Calculated properties

Q: What does ωB97X-D3(BJ) give for the reactant complex of the gas-phase ligand exchange MoO2(acac)2 + Zn(C2H5)2 → MoO2(C2H5)(acac) + Zn(C2H5)(acac) (singlet; acac: acetylacetonate)?
A: The Zn-O distance (bond that the reaction forms) is 2.58 Å and the Zn-O Mayer bond order (bond that the reaction forms) is 0.00.